When T2-Mo5SiB2 is calculated with r2SCAN meta-GGA, the orbital-resolved DOS at EF for Mo 4d (eV⁻¹ per Mo atom) is 0.81, the orbital-resolved DOS at EF for Si 3p (eV⁻¹ per Si atom) is 0.094 and the orbital-resolved DOS at EF for B 2p (eV⁻¹ per B atom) is 0.095.

We ran r2SCAN meta-GGA on Th2PuP3 in Immm and found that its orbital-resolved DOS at EF for Th 6d (eV⁻¹ per Th atom) is 0.29, its orbital-resolved DOS at EF for Th 5f (eV⁻¹ per Th atom) is 0.18, its orbital-resolved DOS at EF for Pu 6d (eV⁻¹ per Pu atom) is 0.25, its orbital-resolved DOS at EF for Pu 5f (eV⁻¹ per Pu atom) is 1.52 and its orbital-resolved DOS at EF for P 3p (eV⁻¹ per P atom) is 0.072.

We ran r2SCAN meta-GGA on TiTa2W3 in P4/mmm and found that its orbital-resolved DOS at EF for Ti 3d (eV⁻¹ per Ti atom) is 1.10, its orbital-resolved DOS at EF for Ta 5d (eV⁻¹ per Ta atom) is 0.59 and its orbital-resolved DOS at EF for W 5d (eV⁻¹ per W atom) is 1.03.

When VFeIrAl in F-43m is calculated with r2SCAN meta-GGA, the orbital-resolved DOS at EF for V 3d (eV⁻¹ per V atom) is 0.61, the orbital-resolved DOS at EF for Fe 3d (eV⁻¹ per Fe atom) is 0.46, the orbital-resolved DOS at EF for Ir 5d (eV⁻¹ per Ir atom) is 0.25 and the orbital-resolved DOS at EF for Al 3p (eV⁻¹ per Al atom) is 0.13.

When Ta2Fe in P-3m1 is calculated with r2SCAN meta-GGA, the orbital-resolved DOS at EF for Ta 5d (eV⁻¹ per Ta atom) is 0.65 and the orbital-resolved DOS at EF for Fe 3d (eV⁻¹ per Fe atom) is 0.91.

When Y4ZnSb in F-43m is calculated with r2SCAN meta-GGA, the orbital-resolved DOS at EF for Y 4d (eV⁻¹ per Y atom) is 0.86, the orbital-resolved DOS at EF for Zn 3d (eV⁻¹ per Zn atom) is 0.019, the orbital-resolved DOS at EF for Sb 5s (eV⁻¹ per Sb atom) is 0.005 and the orbital-resolved DOS at EF for Sb 5p (eV⁻¹ per Sb atom) is 0.059.

When Y6C3S in P21/m is calculated with r2SCAN meta-GGA, the orbital-resolved DOS at EF for Y 4d (eV⁻¹ per Y atom) is 0.49, the orbital-resolved DOS at EF for C 2p (eV⁻¹ per C atom) is 0.062 and the orbital-resolved DOS at EF for S 3p (eV⁻¹ per S atom) is 0.036.

When Pd7Sn in Fm-3m is calculated with r2SCAN meta-GGA, the orbital-resolved DOS at EF for Pd 4d (eV⁻¹ per Pd atom) is 1.07, the orbital-resolved DOS at EF for Sn 5s (eV⁻¹ per Sn atom) is 0.098 and the orbital-resolved DOS at EF for Sn 5p (eV⁻¹ per Sn atom) is 0.11.